K₃H₂Br (#164) was studied in SevenNet-0 (machine-learned potential), where its c44 equals 11.58 GPa, its ν_H equals 0.233, its isotropic aggregate V_P equals 3.763 km s⁻¹, its aggregate shear-wave velocity V_S equals 2.221 km s⁻¹ and its Debye temperature Θ_D from the average sound velocity equals 241.1 K.
iridium palladium silicide (IrPdSi) (#216) was studied in DFT-LDA, where its c44 equals 62.87 GPa, its ν_H equals 0.340, its isotropic aggregate V_P equals 5.386 km s⁻¹, its aggregate shear-wave velocity V_S equals 2.652 km s⁻¹ and its Debye temperature Θ_D from the average sound velocity equals 363.4 K.
In₅NAs₄ (#160) was studied in PET-OMAD-S (machine-learned potential), where its c44 equals 21.62 GPa, its ν_H equals 0.323, its calculated Vickers hardness (empirical relation) equals 3.644 GPa, its isotropic aggregate V_P equals 3.999 km s⁻¹, its aggregate shear-wave velocity V_S equals 2.044 km s⁻¹ and its Debye temperature Θ_D from the average sound velocity equals 231.6 K.
CaCo₂SiP (#107) was studied in PET-OMat-S (machine-learned potential), where its c44 equals 94.34 GPa, its ν_H equals 0.200, its isotropic aggregate V_P equals 6.627 km s⁻¹, its aggregate shear-wave velocity V_S equals 4.059 km s⁻¹ and its Debye temperature Θ_D from the average sound velocity equals 548.0 K.
LuBiO₂I₂ (#99) was studied in SevenNet-l3i5+D3(BJ) (machine-learned potential), where its c44 equals 9.72 GPa and its ν_H equals 0.271.
Within DFT (PBEsol), Ba4CaBi2O2 (P4/mmm) is found to have a c44 of 20.89 GPa, a highest Γ-point phonon frequency of the simulation cell of 404.5 cm^-1, a formation energy referenced to the P4/mmm phases of Ba₅Bi₂O₂ and Ca₅Bi₂O₂ of -14.95 meV per atom, a ν_H of 0.292, an isotropic aggregate V_P of 3.318 km s⁻¹ and an aggregate shear-wave velocity V_S of 1.798 km s⁻¹.
Within PET-OMAD-S (machine-learned potential), BaCdAl (I4/mmm) is found to have a c44 of 12.15 GPa, a ν_H of 0.241, an isotropic aggregate V_P of 3.087 km s⁻¹, an aggregate shear-wave velocity V_S of 1.803 km s⁻¹ and a Debye temperature Θ_D from the average sound velocity of 191.9 K.
Within PET-OMat-S (machine-learned potential), indium gallium aluminum antimonide (InGaAl₂Sb₄) (#82) is found to have a c44 of 32.39 GPa, a ν_H of 0.267, a calculated Vickers hardness (empirical relation) of 3.795 GPa, an isotropic aggregate V_P of 4.077 km s⁻¹, an aggregate shear-wave velocity V_S of 2.298 km s⁻¹ and a Debye temperature Θ_D from the average sound velocity of 240.6 K.
Within DFT (PBEsol), Ca6ZrSe2S6 (Fm-3m) is found to have a c44 of 27.67 GPa, a ν_H of 0.229, an isotropic aggregate V_P of 5.597 km s⁻¹, an aggregate shear-wave velocity V_S of 3.319 km s⁻¹ and a Debye temperature Θ_D from the average sound velocity of 378.1 K.
Ga₂SbN₂As (#156) was studied in PET-MAD-S 1.6 (machine-learned potential), where its c44 equals 36.94 GPa, its ν_H equals 0.368, its isotropic aggregate V_P equals 4.498 km s⁻¹, its aggregate shear-wave velocity V_S equals 2.057 km s⁻¹ and its Debye temperature Θ_D from the average sound velocity equals 266.8 K.
Ta₂Ti₂CN (#164) was studied in PET-MAD-S 1.6 (machine-learned potential), where its c44 equals 78.14 GPa, its ν_H equals 0.279, its isotropic aggregate V_P equals 5.813 km s⁻¹, its aggregate shear-wave velocity V_S equals 3.216 km s⁻¹ and its Debye temperature Θ_D from the average sound velocity equals 452.1 K.
Within r2SCAN meta-GGA, chromium boride (CrB₃) (#166) is found to have a c44 of 232.8 GPa, a ν_H of 0.199, an isotropic aggregate V_P of 11.02 km s⁻¹, an aggregate shear-wave velocity V_S of 6.752 km s⁻¹ and a Debye temperature Θ_D from the average sound velocity of 1114 K.
intermetallic MoCo₂ (#227) was studied in DFT (PBEsol), where its c44 equals 148.3 GPa, its largest local spin magnetic moment μ_spin equals 0.533 μB, its ν_H equals 0.282, its isotropic aggregate V_P equals 6.689 km s⁻¹, its aggregate shear-wave velocity V_S equals 3.686 km s⁻¹ and its Debye temperature Θ_D from the average sound velocity equals 539.9 K.
Within MACE-MPA-0 (machine-learned potential), HfMo2CN2 (I4mm) is found to have a c44 of 95.40 GPa, a ν_H of 0.333, an isotropic aggregate V_P of 6.968 km s⁻¹, an aggregate shear-wave velocity V_S of 3.486 km s⁻¹ and a Debye temperature Θ_D from the average sound velocity of 523.3 K.
HgZnSTe (#160) was studied in MACE-MPA-0 (machine-learned potential), where its c44 equals 14.23 GPa, its ν_H equals 0.335, its isotropic aggregate V_P equals 3.190 km s⁻¹, its aggregate shear-wave velocity V_S equals 1.588 km s⁻¹ and its Debye temperature Θ_D from the average sound velocity equals 173.9 K.
barium bismuth iodide (Ba₂BiI) (#166) was studied in PET-OMAD-S (machine-learned potential), where its c44 equals 13.74 GPa, its ν_H equals 0.261, its isotropic aggregate V_P equals 2.450 km s⁻¹, its aggregate shear-wave velocity V_S equals 1.395 km s⁻¹ and its Debye temperature Θ_D from the average sound velocity equals 129.7 K.